zinc-blende indium monoarsenide, point defect Bi_As, electrically neutral
functional: GGA-PBEsol
Bi–In distance to the 4 nearest In neighbors: 2.82 Å